First-principles data

Compound & Space group & Method & Direction-averaged hole mass m_h (harmonic mean) [m_e] \\
\hline
monoclinic AgO8P3 & No. 12 & TPSS & 5.470 \\
hexagonal Ca3P2 (calcium phosphide) & No. 194 & GLLB-SC & 1.774 \\